Computed values

r2SCAN+rVV10 gives P4₂/n Ag₄SiO₄(111)/I23 Bi₁₂GeO₂₀(110) a work of separation of 0.87 J/m², a shortest distance across of 2.19 Å and an interface dipole of 1.09 eV.